First-principles data

Cu2MnGa (Fm-3m, #225), spin arrangement: tetrahedral; DFT (PBEsol); mean NN distance 2.533 Å
Ag2SnSbSe4 (P2/m), -3.6% biaxial strain in the (001) plane, other dimensions held; r2SCAN meta-GGA; mean NN distance 2.773 Å; minimum distance from Se to its nearest neighbors 2.754 Å; maximum first-shell Se–neighbour separation r_max 2.839 Å